Computed values

- Y3Sc2InN6 in P3m1: DFT-PBE mean electron mass 0.30 electron masses
- ordered Ba0.5Ca0.5TiO3 in #123, [001] axis strained uniaxially by +1%: DFT-PBEsol mean electron mass 0.55 electron masses
- Pb3S2Se in P-3m1: DFT-PBE (remark: doubtful) mean electron mass 0.14 electron masses
- LaScO3 in #156: DFT-r2SCAN mean electron mass 1.01 electron masses
- Pb2ZnO3 in #12, lattice parameters set to Sn2ZnO3 values: PBEsol+D3(BJ) mean electron mass 0.35 electron masses
- MgSiO3 in #12, (001) biaxial strain, ε∥ = +4.5%, ε⊥ = 0: DFT-PBE mean electron mass 0.42 electron masses
- SrHfC3N6 in #146: DFT (LDA) (remark: doubtful) mean electron mass 1.73 electron masses
- HfZr2SiO8 in #12, [100] axis strained uniaxially by -1%: DFT-PBEsol (remark: doubtful) mean electron mass 0.68 electron masses
- ordered Cd0.5Zn0.5S0.75Se0.25 in #160, [0001] axis strained uniaxially by -1.5%: r2SCAN+D3(BJ) mean electron mass 0.16 electron masses
- Cd3S2Se in #156, (10-10) biaxial strain, ε∥ = -3%, ε⊥ = 0: DFT-PBEsol mean electron mass 0.10 electron masses
- LuSi2TaO8 in #119: r2SCAN+D3(BJ)-ATM mean electron mass 2.01 electron masses
- YSc2In2N5 in Imm2: DFT-PBEsol mean electron mass 0.27 electron masses